With HSE06, we obtain for the Zn_Ga defect in indium gallium zinc oxide [P2/m] (ordered cations, spin moment of 2 μB in the +1 charge state and 1 μB in the 0 charge state, with the +1 state in a metastable geometry) a (0/+) level relative to the valence band maximum of 0.03 eV and a (0/+) level's depth below the conduction band minimum of 2.99 eV. With HSE06, we obtain for Ti on Hf's site in monoclinic HfO2 [P21/c] (net spin 1 μB at charge +1 and 0 μB at charge 0) (remark: the host itself traps this carrier about as well) a (0/+) level relative to the valence band maximum of 0.32 eV and a (0/+) level's depth below the conduction band minimum of 5.40 eV. Calculations on the Mo_i defect in ferroelectric lithium metatantalate with G0W0@r2SCAN + r2SCAN relaxation energies (remark: a lower state may be missing; less sure for a partly filled d or f shell; an unsure finite-size correction; the host's gap is unsure; the guest may have taken a host atom's site; not converged with the cell's size; not checked against measurements) yield a (5+/6+) level relative to the valence band maximum of 2.33 eV. With HSE06, we obtain for the F_O defect in theta-aluminium oxide (lowest-energy structure taken separately for each charge) (remark: not checked against measurements) a (−/+) level relative to the valence band maximum of 6.09 eV, a pressure dependence of the (+1/-1) level above EV, d(ET − EV)/dP of 16 meV/GPa and a shift per unit pressure of the (+1/-1) trap depth measured from the conduction band edge, EC − ET of 30 meV/GPa. Calculations on the Ta_Al defect in ScAl7N8 [Cm] (ordered compound, not a random alloy, Wyckoff site 2a, 4 × N at d_avg = 1.91 Å) with DD-RSH-CAM (remark: spin-orbit coupling matters here, and is left out; less sure for a partly filled d or f shell; a charge may not be stable) yield a (2−/−) level relative to the valence band maximum of 5.91 eV and a (2−/−) level's depth below the conduction band minimum of 0.11 eV. With r2SCAN+rVV10 + spin-orbit coupling, we obtain for (O_Se–V_Se) pair, both in one Se plane, in free-standing trigonal-prismatic (2H) monolayer MoSe2 (remark: such values missed their lab check) a (0/+) level relative to the valence band maximum of -0.38 eV, a (0/+) level's depth below the conduction band minimum of 1.84 eV, a vacuum-aligned ε(+1/0) of -5.86 eV, a (−/0) level relative to the valence band maximum of 1.21 eV, a (−/0) level's depth below the conduction band minimum of 0.26 eV and a vacuum-aligned ε(0/-1) of -4.28 eV. Calculations on the Cd_Si defect in beta-trisilicon tetranitride (lowest-energy structure taken separately for each charge) with DD-r2SCAN (remark: the spin is unsure; not checked against measurements) yield a (−/0) level relative to the valence band maximum of 1.26 eV, a pressure dependence of the (0/-1) level above EV, d(ET − EV)/dP of -1 meV/GPa and a shift per unit pressure of the (0/-1) trap depth measured from the conduction band edge, EC − ET of 15 meV/GPa. Calculations on interstitial Rh in 4H-SiC [P63mc] (in its lowest form at each charge) with DD-r2SCAN (remark: not checked against measurements) yield a (−/0) level relative to the valence band maximum of 1.83 eV, a pressure dependence of the (0/-1) level above EV, d(ET − EV)/dP of -6 meV/GPa and a shift per unit pressure of the (0/-1) trap depth measured from the conduction band edge, EC − ET of 9 meV/GPa. With DD-r2SCAN, we obtain for the Os_Zr defect in baddeleyite (zirconium oxide) (spin state with total moment 1 μB for defect charge -3 and 0 μB for defect charge -4, metastable form of the defect at charge -3) (remark: one charge is never the lowest (negative U)) a (4−/3−) level relative to the valence band maximum of 4.59 eV and a (4−/3−) level's depth below the conduction band minimum of 1.42 eV. Calculations on the F_i defect in C-type scandium(III) oxide with r2SCAN with HSE06 band edges (remark: a lower state may be missing; a charge may not be stable; the host's gap may be too narrow; the carriers probably lie mostly on the host's atoms; the guest may have taken a host atom's site) yield a (−/+) level relative to the valence band maximum of 1.31 eV and a (−/+) level's depth below the conduction band minimum of 4.38 eV. Calculations on free-standing 2H-WSe2 monolayer with an adsorbed Sc atom with HSE06 (remark: such values missed their lab check) yield a (+/2+) level relative to the valence band maximum of 0.23 eV, a (+/2+) level's depth below the conduction band minimum of 1.85 eV and a vacuum-aligned ε(+2/+1) of -5.25 eV. Calculations on Ni adatom defect on a suspended 1T-PtS2 monolayer with HSE06 (remark: the same atoms are lower as another defect; such values missed their lab check) yield a (0/+) level relative to the valence band maximum of 1.55 eV, a (0/+) level's depth below the conduction band minimum of 1.14 eV, a vacuum-aligned ε(+1/0) of -5.47 eV, a (−/0) level relative to the valence band maximum of 2.15 eV, a (−/0) level's depth below the conduction band minimum of 0.54 eV and a vacuum-aligned ε(0/-1) of -4.87 eV. With HSE06, we obtain for Sn-substitutional Ga in freestanding ML 1T-SnSe2 (remark: one charge is never the lowest in HSE06 (negative U); such values missed their lab check) a (0/+) level relative to the valence band maximum of 1.07 eV, a (0/+) level's depth below the conduction band minimum of 0.45 eV, a vacuum-aligned ε(+1/0) of -5.51 eV, a (−/0) level relative to the valence band maximum of 0.55 eV, a (−/0) level's depth below the conduction band minimum of 0.98 eV and a vacuum-aligned ε(0/-1) of -6.03 eV. With r2SCAN+rVV10 with HSE06 band edges, we obtain for the Al_Mo defect in molybdenite (molybdenum(IV) sulfide) [P63/mmc] (remark: a lower state may be missing; the carriers may be the host's own; this method missed its lab check) a (2−/−) level relative to the valence band maximum of 0.93 eV and a (2−/−) level's depth below the conduction band minimum of 0.55 eV. With HISS, we obtain for an As_N-H_i pair in wurtzite gallium mononitride [P63mc] (spin state with total moment 1 μB for defect charge 0 and 0 μB for defect charge -1, metastable form of the defect at charge 0) (remark: one charge is never the lowest (negative U); this method missed its lab check) a (−/0) level relative to the valence band maximum of 2.03 eV and a (−/0) level's depth below the conduction band minimum of 2.03 eV. With r2SCAN+rVV10 + spin-orbit coupling, we obtain for Sn-site vacancy in a freestanding two-dimensional SnO monolayer (remark: such values missed their lab check) a (2−/−) level relative to the valence band maximum of 1.74 eV, a (2−/−) level's depth below the conduction band minimum of 1.66 eV and a vacuum-aligned ε(-1/-2) of -4.12 eV. With DD-RSH-CAM, we obtain for Br on Ge's site in diamond-cubic Ge [Fd-3m] (remark: an unsure finite-size correction; spin-orbit coupling matters here, and is left out; a charge may not be stable; this method missed its lab check) a (0/+) level relative to the valence band maximum of 0.38 eV and a (0/+) level's depth below the conduction band minimum of 0.34 eV. With HSE06, we obtain for Se-site Ga in free-standing GaSe single layer (remark: such values missed their lab check) a (0/+) level relative to the valence band maximum of 0.64 eV, a (0/+) level's depth below the conduction band minimum of 2.21 eV, a vacuum-aligned ε(+1/0) of -5.67 eV, a (−/0) level relative to the valence band maximum of 1.49 eV, a (−/0) level's depth below the conduction band minimum of 1.35 eV and a vacuum-aligned ε(0/-1) of -4.82 eV. With DD-r2SCAN, we obtain for Be on Si's site in diamond cubic Si [Fd-3m] (net spin 1 μB at charge -1 and 0 μB at charge -2) a (2−/−) level relative to the valence band maximum of 0.43 eV and a (2−/−) level's depth below the conduction band minimum of 0.72 eV. Calculations on an Ru atom inserted into amorphous Si2N2O (ensemble mean over amorphous models, lowest-energy site in each) with PBEsol on r2SCAN geometries (remark: not checked against measurements; a learned potential made the glass; the guest binds to a flaw of the glass in some cells; this method may prefer other sites; inside a band) yield a (2+/3+) level relative to the valence band maximum of -1.13 eV. With HISS, we obtain for the N_i defect in beta-gallia [C2/m] (μ_tot(q = +4) = 1 μB, μ_tot(q = +3) = 0 μB) (remark: the same atoms are lower as another defect; this method missed its lab check) a (3+/4+) level relative to the valence band maximum of 1.11 eV and a (3+/4+) level's depth below the conduction band minimum of 4.28 eV. With r2SCAN+rVV10, we obtain for substitutional Hf on the Mo site next to Te vacancy in freestanding 2H-MoTe2 monolayer (remark: such values missed their lab check) a (0/+) level relative to the valence band maximum of 0.11 eV, a (0/+) level's depth below the conduction band minimum of 1.07 eV, a vacuum-aligned ε(+1/0) of -4.97 eV, a (−/0) level relative to the valence band maximum of 0.44 eV, a (−/0) level's depth below the conduction band minimum of 0.73 eV and a vacuum-aligned ε(0/-1) of -4.63 eV. Calculations on O on P's site in zinc-blende BP [F-43m] with G0W0@r2SCAN + r2SCAN relaxation energies (remark: not converged with the cell's size; not checked against measurements) yield a (0/+) level relative to the valence band maximum of 0.96 eV. With HSE06, we obtain for the W_i defect in zinc-blende boron nitride (remark: a lower state may be missing; not converged with the cell's size; spin-orbit coupling matters here, and is left out; less sure for a partly filled d or f shell; the host's gap may be too narrow; this method missed its lab check) a (2−/0) level relative to the valence band maximum of 5.44 eV and a (2−/0) level's depth below the conduction band minimum of 0.35 eV. Calculations on the O_i defect in bixbyite indium sesquioxide [Ia-3] (μ_tot(q = +1) = 1 μB, μ_tot(q = 0) = 0 μB) with r2SCAN (remark: this method missed its lab check) yield a (0/+) level relative to the valence band maximum of 0.32 eV and a (0/+) level's depth below the conduction band minimum of 1.35 eV. Calculations on the Ni_i defect in B4 zinc monoxide with G0W0@r2SCAN + r2SCAN relaxation energies (remark: a lower state may be missing; less sure for a partly filled d or f shell; a charge may not be stable; the host's gap may be too narrow; a doubtful quasiparticle; not converged with the cell's size; not checked against measurements) yield a (0/+) level relative to the valence band maximum of 2.99 eV. With HSE06, we obtain for the C_i defect in wurtzite cadmium(II) sulfide [P63mc] (remark: a lower state may be missing; a charge may not be stable; this method missed its lab check) a (3+/4+) level relative to the valence band maximum of 0.16 eV and a (3+/4+) level's depth below the conduction band minimum of 2.06 eV. Calculations on Sn on Se's site in zinc-blende ZnSe [F-43m] with G0W0@r2SCAN + r2SCAN relaxation energies (remark: an unsure finite-size correction; may be too deep; the host's gap may be too narrow; a doubtful quasiparticle; not converged with the cell's size; not checked against measurements) yield a (2+/4+) level relative to the valence band maximum of 0.51 eV. Calculations on the Ga interstitial embedded within the layer of free-standing monolayer GaS with HSE06 (remark: the same atoms are lower as another defect; such values missed their lab check) yield a (0/+) level relative to the valence band maximum of 1.72 eV, a (0/+) level's depth below the conduction band minimum of 1.52 eV, a vacuum-aligned ε(+1/0) of -5.05 eV, a (−/0) level relative to the valence band maximum of 2.30 eV, a (−/0) level's depth below the conduction band minimum of 0.94 eV and a vacuum-aligned ε(0/-1) of -4.48 eV. Calculations on the Ru_Ti defect in cubic strontium titanium oxide [Pm-3m] with DD-RSH-CAM (remark: less sure for a partly filled d or f shell; a charge may not be stable) yield a (2+/3+) level relative to the valence band maximum of 0.51 eV, a (2+/3+) level's depth below the conduction band minimum of 3.76 eV, a (+/2+) level relative to the valence band maximum of 0.64 eV and a (+/2+) level's depth below the conduction band minimum of 3.63 eV. Calculations on an Ba atom inserted into amorphous SiO2 (ensemble mean over amorphous models, lowest-energy site in each) with r2SCAN+rVV10 on r2SCAN geometries (remark: not checked against measurements; a learned potential made the glass; a charge between them is left out, as it didn't stay on the guest) yield a (0/2+) level relative to the valence band maximum of 4.19 eV. With HSE06, we obtain for In-site Ag in free-standing InSe single layer (remark: such values missed their lab check) a (−/0) level relative to the valence band maximum of 1.71 eV, a (−/0) level's depth below the conduction band minimum of 0.56 eV and a vacuum-aligned ε(0/-1) of -4.73 eV.